{"formula": "MgSc2Zr", "sg": "P4mm, no. 99", "xc": "r²SCAN-L", "average DOS within approximately ±0.2 eV of the Fermi level [states/eV per atom]": 1.178, "average band velocity magnitude at EF [10⁵ m/s]": 2.039}
{"formula": "Mg2CdZnO4", "sg": "P-4m2", "case": "at 6 GPa", "xc": "SCAN0", "computed band-gap energy [eV]": 3.98}
{"formula": "caesium orthovanadate (Cs3VO4)", "sg": "Imm2, no. 44", "xc": "PET-OMat-S (machine-learned potential)", "cell volume per atom [A^3/atom]": 25.4}
{"formula": "wurtzite zinc(II) selenide", "sg": "P63mc, no. 186", "xc": "EV93", "computed band-gap energy [eV]": 2.02, "experiment": "band gap 2.8 eV (wurtzite)"}
{"formula": "Ti2S2SeTe", "sg": "P3m1", "case": "on the lattice of Zr2S2SeTe", "xc": "SCAN", "computed band-gap energy [eV]": 0.00}
{"formula": "SrAl2C2", "sg": "P-3m1, no. 164", "case": "ε_biax = +0.8% in the (0001) plane", "xc": "DFT (LDA)", "computed band-gap energy [eV]": 0.41}
{"formula": "ZrRh2Cu", "sg": "Fm-3m", "case": "on the lattice of NbRh2Cu", "xc": "DFT (LDA)", "average DOS within approximately ±0.2 eV of the Fermi level [states/eV per atom]": 0.847, "average band velocity magnitude at EF [10⁵ m/s]": 2.700}
{"formula": "ordered Cd0.8Mg0.2Se", "sg": "R-3m, no. 166", "case": "fixed Ca4MgSe5 cell", "xc": "DFT-PBEsol", "average DOS within approximately ±0.2 eV of the Fermi level [states/eV per atom]": 0.258}
{"formula": "RbAsCl2F2", "sg": "C2, no. 5", "xc": "DFT (r2SCAN)", "static dielectric constant κ": 7.1}
{"formula": "Na2TlTaSe4", "sg": "I-42m, no. 121", "xc": "DFT-PBEsol", "hole eff. mass (directional harmonic avg.) [m_e]": 0.647, "G_VRH [GPa]": 5.66, "Young's modulus (Voigt–Reuss–Hill average) [GPa]": 15.72, "elastic modulus C11 [GPa]": 40.70, "elastic modulus C12 [GPa]": 14.05}
{"formula": "SrThF6", "sg": "Fm-3m, no. 225", "xc": "HISS", "cell volume per atom [A^3/atom]": 25.2}
{"formula": "zinc-blende CdS", "sg": "F-43m", "case": "+1% biaxial strain in the (110) plane", "xc": "PBEsol+D3", "computed direct band gap [eV]": 0.893, "experiment": "unstrained CdS (sphalerite, F-43m): band gap 2.42 eV (298 K)"}
{"formula": "Ge2Si5C", "sg": "Pmm2", "xc": "PET-OMat-S (machine-learned potential)", "remark": "without LO-TO splitting", "top zone-centre optical mode [cm-1]": 697}
{"formula": "Sr4SSe3", "sg": "Pmmm", "xc": "HSE06+BSE", "589 nm refractive index with excitonic contributions included": 2.501}
{"formula": "NiCuIn4", "sg": "P4/mmm", "xc": "hybrid DFT (HSE06)", "computed band-gap energy [eV]": 0.00}
{"formula": "Pt5Al", "sg": "P-62m", "xc": "PET-OMat-S (machine-learned potential)", "elastic modulus C44 [GPa]": 10.61, "Poisson's ratio νH in the Hill approximation": 0.458, "speed of sound (longitudinal, polycrystalline) [km s⁻¹]": 3.701, "polycrystalline transverse sound velocity [km s⁻¹]": 1.026, "Debye temperature derived from elastic moduli [K]": 140.1}